First-principles data

compound & space group & case & theory & result \\
\hline
La4SnSe3 & I4/mmm & -0.75% uniaxial strain along [110] & r2SCAN-L & DOS within ~0.2 eV of E$_{F}$ 0.459 states/eV per atom \\
AgIn$_{2}$LiSe$_{4}$ & I$\bar{4}$ & -1% isotropic strain within the (100) plane & GLLB-SC & directional harmonic mean hole mass ⟨1/m$_{h}$*⟩⁻¹ 0.412 m_0 \\
Cu$_{5}$NiSn$_{2}$ & Pmm2 & - & SevenNet-l3i5 (machine-learned potential) & compression modulus 117 GPa \\
NiRu$_{2}$ & Cmcm & - & DFT (PBEsol) & Debye temperature from elastic constants 517.5 K \\